Simulation summary

Zr2AlAs in Amm2 was studied in r2SCAN, where its permittivity at 633 nm (ε1) equals 3.2 and its permittivity at 633 nm (ε2) equals 17.

The Mössbauer signal from 119Sn nuclei in Ba<sub>2</sub>Zn<sub>6</sub>Sn<sub>3</sub> intermetallic in P-62m, no. 189 was studied in r2SCAN, where its isomer shift against CaSnO3 or SnO2 (Sn) equals 1.84 mm/s, its quadrupole splitting (Sn) equals 0.48 mm/s, its field gradient Vzz (Sn) equals -5.52 ×10²¹ V/m² and its field gradient's asymmetry (Sn) equals 0.51.

Within r2SCAN, Nb<sub>2</sub>RuAu intermetallic in P4/mmm, no. 123 is found to have a plasma frequency of 6.18 eV, a rms Fermi velocity of 5.92 ×10⁵ m/s, a resistivity times mean free path of 8.01 ×10⁻¹⁶ Ω m², a lowest plasma frequency of 6.13 eV, a highest plasma frequency of 6.30 eV and a resistivity times mean free path along best axis of 7.99 ×10⁻¹⁶ Ω m².

rubidium lithium aluminum fluoride (Rb<sub>2</sub>LiAlF<sub>6</sub>) in R-3m, no. 166 was studied in r²SCAN shifted to the HSE06 gap, where its onset of direct absorption at 1 per μm equals 10.12 eV, its computed onset above band gap equals 0.32 eV, its onset of direct absorption at 10 per μm equals 10.73 eV, its direct absorption at 589 nm equals 0.00 per μm and its efficiency of an ideal solar cell 0.5 μm thick by direct absorption equals 0.0 %.

scandium indium oxide (Sc<sub>4</sub>In<sub>2</sub>O) in I4/mmm, no. 139 was studied in r2SCAN, where its absorption of a small sphere in water (400 to 700 nm) equals 20 μm²/μm³ and its absorption of a small sphere in water (700 to 1350 nm) equals 5.2 μm²/μm³.

Within r2SCAN, Eu<sub>2</sub>PdZn intermetallic in Pmc2<sub>1</sub>, no. 26 is found to have a site moments (Pd) of -0.06 μB.

Within r2SCAN, BaAg<sub>2</sub>In<sub>2</sub> intermetallic in I4/mmm, no. 139 is found to have a reflectance (450 nm) of 55 %, a reflectance (550 nm) of 59 %, a reflectance (633 nm) of 64 % and a reflectance (650 nm) of 66 %.

magnesium tin antimonide (MgSnSb) in Cm, no. 8 was studied in r²SCAN+rVV10, where its shear modulus equals 16.6 GPa, its Young's modulus equals 43.3 GPa, its Poisson ratio equals 0.30, its density equals 4.59 g/cm³, its hydrostatic bulk modulus equals 36.1 GPa and its universal anisotropy index equals 1.4.